| formula | symmetry | theory | bulk modulus [GPa] |
|---|---|---|---|
| GaCu2AuSc4 | R-3m, #166 | MACE-MPA-0 (machine-learned potential) | 78 |